First-principles data

At the PBE0-D3(BJ) level, gaseous NiCl2(thf) (thf: tetrahydrofuran) shows a d(Ni-Cl), centre to ligand of 2.122 Å, a d(Ni-O), centre to ligand of 1.989 Å, an IAO charge on the central Ni of 1.19 e and a q_Bader(Ni), central atom of 1.15 e. According to harmonic transition-state theory on RPBE//rev-vdW-DF2, hydrogen transfer from adsorbed CH2CHC to the Si-terminated TiSi(210) surface (b < c < a setting) to form adsorbed CHCHC has a log10 of the forward rate constant in s⁻¹ at 200 °C of 3.1, a log10 of the forward rate constant in s⁻¹ at 300 °C of 4.8, a log10 of the forward rate constant in s⁻¹ at 400 °C of 5.9 and a log10 of the reverse reaction rate per site in s⁻¹ at unit coverages and 300 °C of 7.2. At the DFT-r2SCAN level, an O atom (bonded to 1 In, 1 Ga and 1 Zn; 3.29 Å from the defect) at an O vacancy holding two H (charge +2; as one H on metal and a hydroxyl; the missing O was bonded to 1 In, 1 Ga and 2 Zn; nearest metals Ga at 1.7 Å, Zn at 2.1 Å, Zn at 2.3 Å, In at 2.8 Å and Ga at 3.5 Å) in amorphous mixed oxide of indium, gallium and zinc in the atomic proportions 1:3:2 (remark: not checked against measurements; a learned potential made the glass; without the cell's charged background, about 0.2 eV higher per unit of positive charge; with the core hole its sign may differ) shows an initial-state contribution to the O 1s binding energy shift from the average over O atoms in the defect-free film of 0.28 eV and a ΔE_B(O 1s, initial state) with respect to the same site in the defect-free cell of 0.03 eV. According to r2SCAN+rVV10, the reaction HfCp2Cl2 → Hf(C5H5)2Cl* + Cl* (HfCp2Cl2 = dichlorobis(cyclopentadienyl)hafnium) on amorphous MoO3 with 4.1 OH per nm² (a model of molybdenum's native oxide) (1.46 nm² cell) (remark: one patch of a glass that a learned potential made) has a length of the new Hf-O bond in the product of 2.06 Å and a length of the new Cl-Mo bond in the product of 2.34 Å. According to r2SCAN+rVV10, Zr(NMe2)4 adsorbed on amorphous Si3N4 with 4.3 NH2 and 4.3 NH per nm² (coverage 0.86 per nm², intact) (remark: partly dissociated, with a bond stretched by over 18%; one small patch, and a learned potential made the glass; the surface is metastable, as it has a lower form; a bond of the surface opens) has a total Bader charge summed over the adsorbate atoms, net of nuclear charge of -0.03 e and an adsorbate-induced shift of the vacuum level of -0.14 eV. According to B3LYP-D4/C-PCM, the first transition state in the aqueous cleavage of the Si-N bond of Si(NH2)3-NH2 (a cluster model of silicon nitride) by water (helped by H2PO4⁻) (3 further explicit waters, etchant at 1 mol/L, associative path; at this point: Si-O forms) has a Si–N distance to the leaving group of 1.866 Å, an abs(ν_imag) of 115 cm-1, a silicon–oxygen separation along the forming bond of 2.285 Å and an angle between the forming bond and the leaving-group bond of 81 degrees. At the rev-vdW-DF2 level, As substituting for one Si atom 2.1 Å beneath the Ru/Si-terminated (110) surface of CsCl-type RuSi (remark: this method missed its lab check on pure metals) shows a substitutional impurity formation energy (μ_As set by gaseous AsH3 minus 3/2 H2, μ_Si by bulk solid Si) of 0.59 eV and a ΔE_seg (this site minus the equivalent site at 4.2 Å depth) of 0.02 eV. At the ωB97X-D3(BJ) level, the vapor-phase conversion of HfI4 and Al(CH3)2Cl into HfClI3 and Al(CH3)2I by exchange of ligands shows a r(Hf–Cl) for the bond formed in the first product of 2.31 Å, a Mayer's bond order for the new hafnium-chlorine bond in the first-listed product of 1.20, a Hf Hirshfeld charge (first product) of 0.45 e, a r(Al–I) for the bond formed in the second product of 2.47 Å, an Al-I Mayer BO (bond formed, product 2) of 1.13 and an Al Hirshfeld charge (product 2) of 0.53 e. At the r2SCAN ΔSCF on r2SCAN+rVV10 geometries level, a Ga atom (bonded to Cl, and to 3 Cu of the surface) of intact adsorbed GaCl on pristine copper (111) substrate (coverage 1.14 per nm²) (remark: its lab check passed, but had no case like this; its calibration, in a metal, may not carry over) shows a BE(Ga 2p3/2) relative to the Fermi edge with single-line experimental calibration of 1116.87 eV. According to HSE06 on r2SCAN geometries, a Zn atom (bonded to 4 O; 2.43 Å from the defect) at interstitial H (charge -1; as H on metal; nearest metals Zn at 1.7 Å, Zn at 1.8 Å, Zn at 2.4 Å, Zn at 2.6 Å and Zn at 2.6 Å) in amorphous In-Ga-Zn oxide (In:Ga:Zn = 1:1:4) (remark: such values missed their lab check; a learned potential made the glass; usually not the lowest form at this charge; the sign means little, as η is near 1) has a ⁶⁷Zn quadrupole coupling C_Q (eQV_zz/h) of 15.9 MHz. At the RPBE//r2SCAN+rVV10 level, a neutral B atom on Si's site in 4H-SiC(000-1) covered with H (0.98 nm² cell) (remark: r2SCAN+rVV10 missed its lab check) shows an E_seg(6→2), negative = favourable of -0.34 eV and a segregation energy from layer 6 to layer 4, negative if favorable of -0.01 eV. At the PBE0-D3(BJ) level, gaseous Sc(dmamp)3 (dmamp: 1-dimethylamino-2-methyl-2-propoxo) shows a magnitude of the dipole moment of 2.34 D, an orbital energy of the HOMO of -6.35 eV, a theoretical ε_LUMO − ε_HOMO of 6.06 eV, a zero-point correction of 1579.6 kJ/mol, a molar entropy under standard conditions of pressure, 298 K of 791 J/(mol K) and a harmonic frequency of the mode with the highest IR intensity of 2998 cm-1.